Cr3Ga [Pm-3n] / DFT (r2SCAN) / magnetic moment: 0.00 μB/atom
LiRuTeO$_{6}$ [P4$_{2}$nm, No. 102] / DFT (r2SCAN) / magnetic moment: 0.00 μB/atom
RhPd$_{12}$Cu$_{3}$ [P4/mmm, No. 123] / DFT (r2SCAN) / magnetic moment: 0.26 μB/atom
HfFeAl$_{5}$ [P4/mmm, No. 123] / DFT (r2SCAN) / magnetic moment: 0.00 μB/atom